Calculated properties

Q: What does HSE06 + one-dimensional multiphonon theory give for a palladium substitutional on silicon in beta-silicon nitride (space group P63/m, no. 176) (overall spin moment 1 μB when the defect charge is +1, 2 μB when it is 0) (remark: the spin is unsure; such values missed their lab check badly, and real capture can be far faster)?
A: The direct non-radiative multiphonon capture cross-section for holes at 300 K, defect initially in charge state 0 is 5.9e-15 cm², the direct non-radiative multiphonon capture cross-section for holes at 150 K, defect initially in charge state 0 is 9.1e-15 cm², the direct non-radiative multiphonon capture cross-section for holes at 450 K, defect initially in charge state 0 is 4.4e-15 cm², the C_p (300 K, direct multiphonon capture, defect charge q = 0 before capture) is 6.8e-08 cm³/s and the thermal activation energy of σ_p near 300 K, hole capture by the defect in charge state 0 is -0.02 eV.

Task: estimate the HSE06 on r²SCAN geometries result for an In atom (bonded to 5 O and 1 H; to 6 O without the defect; 2.09 Å from the defect) at an O vacancy holding one H (charge -1; as H on metal; the missing O was bonded to 3 In and 1 Ga; nearest metals Ga at 2.0 Å, Ga at 2.2 Å, In at 2.3 Å, In at 2.3 Å and In at 2.9 Å) in amorphous-phase InGaZnO4 (remark: such values missed their lab check, which had only other elements; a learned potential made the glass; metals trap two of the electrons, and in HSE06 such forms are almost never as stable as charge +1; includes a lasting rearrangement of the glass).
Answer: ¹¹⁵In NQCC (C_Q) -132 MHz

Task: estimate the RPBE//rev-vdW-DF2 result for the (210) surface of Mo3Al (space group Pm-3n) (outer planes as cut: Mo/AlMo4/Mo/Al at depths of 0.0/0.6/1.1/1.7 Å) (remark: not checked against measurements).
Answer: surface energy σ (at mid-range chemical potentials) 2.77 J/m²

Q: What does r²SCAN+rVV10 give for the etch step H2O2(g) → H2O (near the surface, with no covalent bond to it) + O (on a further Si and a further H), with the surface's Si-H parted (the first reaction of H2O2 near the Si-Si back bond of (*Si)Si(OH)3; once the site has reacted with 2 H2O) on (111)-oriented silicon in which every top surface atom carries one H atom (1.15 nm² surface cell) (remark: its k-points omit Γ, so the gap may be too wide)?
A: The slab HOMO energy vs. vacuum before the reaction step is -4.87 eV and the energy of the lowest unoccupied state of the initial slab, referenced to vacuum is -3.36 eV.

Q: What does HISS give for a silicon substitutional on zirconium in monoclinic zirconia (μ_tot(q = +1) = 1 μB, μ_tot(q = 0) = 0 μB, q = 0 in a metastable atomic configuration) (remark: it has rearranged away from the named sites; this method missed its lab check)?
A: The transition level ε(+/0) measured from the VBM is 1.64 eV and the transition level ε(+/0) measured down from the CBM is 4.50 eV.

Q: What does r²SCAN+rVV10 give for the reaction GeH4 → GeH3* + H* (dissociative adsorption) on clean tungsten (110) surface (1.13 nm² surface cell) (remark: this method missed its lab check on barriers; no saddle was found)?
A: The activation energy relative to the initial point of the path is 0.00 eV.

Q: What does PW6B95-D3(BJ)//ωB97X-D3(BJ) give for the gas-phase ligand-exchange reaction MoOCl3 + SiH(CH3)3 → MoH(O)Cl2 + SiCl(CH3)3 (remark: not checked against measurements)?
A: The activation enthalpy at 298 K relative to the separated reactants on the doublet surface is 16.7 kJ mol⁻¹.

Task: estimate the rev-vdW-DF2 result for the dissociation step *CH2CO → *CH2 + *CO on the (0001) facet of Ru (remark: not checked against measurements).
Answer: ΔE_rxn (species adsorbed separately) -0.65 eV

Q: What does r²SCAN+rVV10//rev-vdW-DF2 give for the reaction Mo(PhEt)2* → Mo(PhEt)* + PhEt* on Mo(321) (PhEt: ethylbenzene) (remark: the same calculation in rev-vdW-DF2 missed its lab check; the barrier may be too low, as DFT didn't follow the whole path)?
A: The E_TS − E_IS, with the adsorbed reactant as initial state is 0.38 eV and the transition-state level on the energy profile, with the gas-phase reactant as zero is -6.00 eV.

Q: What does PBEsol ΔSCF on r²SCAN+rVV10 geometries give for an F atom (bonded to Si of the surface) of reacted ClF3 (split into ClF (with no bond to the surface), CH3F (with CH3 from the slab, with no bond to the surface) and F (on Si)) on amorphous SiO2 surface at a coverage of 4.1 Si-CH3 groups per nm² (coverage = 0.69/nm2) (remark: not checked against measurements; one small patch, and a learned potential made the glass; other products may be lower)?
A: The F 1s BE shift (ref. average of the inequivalent Cl-bonded F atoms in ClF3 gas) is -0.96 eV.

Task: estimate the PBEsol + Landauer transport result for Co at the interface of a Σ13 (431)[-111] symmetric tilt bicrystal of fcc Cu (substitutional at Cu site, 3.07 solute atoms/nm²) (remark: the same calculation in r2SCAN missed its lab check on pure metals' clean boundaries; the functionals differ widely on the added resistance; what a magnetic solute adds depends strongly on the functional; may not be converged).
Answer: increase in resistance-area product over the clean boundary 0.303 fΩ m², resistance-area product 0.444 fΩ m², average reflection probability R 34.0 % and Landauer conductance divided by cross-sectional area 0.7648 ×10¹⁵ S/m²

Task: estimate the RPBE result for regular Ga–O bond near the interface between amorphous In3GaZn2O8 and amorphous Al2O3 on top of it (0.4 Å into the amorphous Al2O3 from interface 1, total charge 0, reaction: Ga-O + H2 → Ga-H + H-O) (remark: one path at one site in one model; not checked against measurements).
Answer: E_IS − E(site⁰) − E(H2, gas) 0.73 eV, E_TS − E(site⁰) − E(H2, gas) 2.22 eV and E_FS relative to neutral site + H2(g) 2.16 eV